Calculated properties

Q: What does DFT-HSE06 give for oxygen interstitial (O_i) in low-density amorphous InGaZnO₄, density 4.75 g/cc (at a site where it rests at charge 0 as a peroxide ion, with O bonded to Zn at 1.95 Å, In at 2.15 Å, and O bonded to Zn at 2.12 Å, In at 2.29 Å, In at 2.31 Å) (remark: a learned potential made the glass; not checked against measurements, and a related check on crystals missed; one site in one model)?
A: The (-2/0) CTL above the VBM is 1.63 eV.